{"compound": "Zn8Ni3Ca3", "space_group": "Immm, #71", "method": "r²SCAN", "resistivity–mean free path product along the worst axis [×10⁻¹⁶ Ω m²]": 20.4}
{"compound": "RuFeLa", "space_group": "Imma, #74", "method": "r²SCAN", "principal component of the electric field gradient at the ruthenium site [×10²¹ V/m²]": -9.01, "EFG asymmetry (Ru)": 0.55, "magnitude of the Ru quadrupole coupling constant [MHz]": 100, "position of the highest-frequency peak in the ruthenium NQR spectrum [MHz]": 28.6}
{"compound": "MnMgO2", "space_group": "Fd-3m, #227", "method": "r²SCAN+U", "magnitude of the Mn quadrupole coupling constant [MHz]": 7.61, "position of the highest-frequency peak in the manganese NQR spectrum [MHz]": 2.28, "principal component of the electric field gradient at the oxygen site [×10²¹ V/m²]": 0.039, "EFG asymmetry (O)": 0.63, "magnitude of the O quadrupole coupling constant [MHz]": 0.024, "position of the highest-frequency peak in the oxygen NQR spectrum [MHz]": 0.007}
{"compound": "SnIn3Cu4", "space_group": "Pmm2, #25", "method": "r²SCAN", "volume [Å³/atom]": 17.7}
{"compound": "C13H11FO4", "space_group": "P-1, #2", "method": "r²SCAN+rVV10", "elastic stiffness constant C11 [GPa]": 22.8, "elastic stiffness constant C12 [GPa]": 16.0, "elastic stiffness constant C13 [GPa]": 8.0, "elastic stiffness constant C22 [GPa]": 25.6, "elastic stiffness constant C23 [GPa]": 9.4, "elastic stiffness constant C33 [GPa]": 17.5}
{"compound": "Ni2ZnF6", "space_group": "P4_2/mnm, #136", "method": "r²SCAN+U", "total magnetic moment per atom [μB per atom]": 0.00}
{"compound": "CuSrTlCl4", "space_group": "P2_1/m, #11", "method": "r²SCAN+rVV10", "E_form [eV atom⁻¹]": -1.76}
{"compound": "Cs4CdSb2Cl12", "space_group": "R-3m", "method": "r²SCAN+rVV10", "electron occupation of the 5p subshell per cesium atom": 6.0, "occupied Cs 5p band center relative to the valence band maximum [eV]": -7.19, "electron occupation of the 4d subshell per cadmium atom": 10, "occupied Cd 4d band center relative to the valence band maximum [eV]": -7.58, "electron occupation of the 5s subshell per antimony atom": 1.9, "occupied Sb 5s band center relative to the valence band maximum [eV]": -7.30}